amorphous InGaZnO4 cooled from the melt at 270 K/ps, Zn atom (bonded to 4 O; 2.39 Å from the defect) at an O vacancy (charge +2; the missing O was bonded to 1 In, 1 Ga and 1 Zn; nearest metals Ga at 1.7 Å, Zn at 2.4 Å, In at 2.9 Å, Zn at 3.1 Å and In at 3.6 Å)
functional: LAK on r2SCAN geometries
remark: such values missed their lab check; a learned potential made the glass; the structure isn't a minimum in HSE06
zinc-67 quadrupolar coupling C_Q: 24.1 MHz